Computed values

## ABC-type thermal Rh ALD on Rh(111) (A = Rh(hfac)(CO)2, B = O2, C = NH3), doses: 10 Pa for 2 s then 100 Pa for 10 s then 100 Pa for 10 s, with 5 s purges, hfac: hexafluoroacetylacetonate
a mean-field microkinetic model on optB88-vdW//rev-vdW-DF2 (worse than guessing on published processes) results
remark: this model missed its lab check; the model has no sink for the precursor's carbon, so any that stays limits growth; self-limited growth
net Rh loading per cycle at T = 400 °C: 4.0 atoms/nm²